When CsTlSn2Cl6 in C2/c is calculated with r2SCAN+rVV10, the average volume per atom is 32.6 Å3/atom.
When CaNb4O6 in P4/mmm, No. 123 is calculated with DFT-r2SCAN, the average volume per atom is 12.6 Å3/atom.